First-principles data

Calculations on trigonal K2SiH6 with r2SCAN yield a theoretical least direct gap of 2.54 eV.

Calculations on LiCeMn4 (F222) with r2SCAN yield a density of 5.24 g/cm³, a cohesive energy of 2.95 eV/atom and a states at Fermi level of 0.497 per eV per atom.

Calculations on Sr2Ca (P-3m1) with PBEsol yield a density of 2.49 g/cm³ and a states at Fermi level of 1.45 per eV per atom.

Calculations on beta-AgI (P63mc) with r2SCAN+rVV10 yield a magnetic moment of 0.00 μB per atom.

Calculations on TaBrCl4 (Pmmn, no. 59) with r2SCAN+rVV10 yield a lattice energy of 60.6 kJ/mol.

With r2SCAN+rVV10 fit to orders, mean field, we obtain for K2Mn4As3F (I-4m2, no. 119) (transition: Curie) a mean-field Curie temperature by the fit to orders of 1038 K.

With r2SCAN+rVV10, we obtain for Ba2Si (Pnma, no. 62) a density of 4.44 g/cm³, an energy above competing phases of -40 meV/atom and a cohesive energy of 3.56 eV/atom.

With PBE, we obtain for Th3Pd3Sb4 (I-43d) a density of 10.19 g/cm³, an energy above competing phases of -160 meV/atom and a cohesive energy of 5.12 eV/atom.